Calculated properties

r2SCAN+rVV10 gives the reaction PH3(g) → PH2* + H* (dissociative adsorption) at the two atoms of one dimer (bare Ge and bare Ge) on clean Si₀.₇₅Ge₀.₂₅(001)-(2×1) surface, pseudomorphically strained to Si (−1.0% strain) (2.36 nm² simulation cell) (remark: one random arrangement of the alloy) a new P-Ge bond length in the product of 2.33 Å and a new H-Ge bond length in the product of 1.53 Å. r2SCAN+rVV10 gives the reaction PH2C(CH3)3(g) → PHC(CH3)3* + H* (dissociative adsorption) at two bonded surface atoms (bare Ge and bare Ge) on otherwise H-saturated Ge(110) (1.36 nm² simulation cell) a new P-Ge bond length in the product of 2.35 Å and a new H-Ge bond length in the product of 1.54 Å. r2SCAN+rVV10 gives the reaction PH3(g) → PH2* + H* (dissociative adsorption) at two bonded surface atoms (bare Ge and bare Ge) on otherwise H-saturated Si(110) (1.25 nm² simulation cell) a new P-Ge bond length in the product of 2.35 Å and a new H-Ge bond length in the product of 1.54 Å. r2SCAN+rVV10 gives the reaction PH3(g) → PH2* + H* (dissociative adsorption) at the two atoms of one dimer (bare Ge and bare Ge) on clean Ge0.875Sn0.125(001)-2×1, strained to the lattice of Ge (−1.9%) (2.56 nm² cell) (remark: one random arrangement of the alloy) a new P-Ge bond length in the product of 2.34 Å and a new H-Ge bond length in the product of 1.54 Å.